Computed values

AuLiCl₂ in #122, constrained to the LiAgCl₂ lattice by r2SCAN+D3(BJ) (remark: without LO-TO splitting) → top zone-centre optical mode 363 cm-1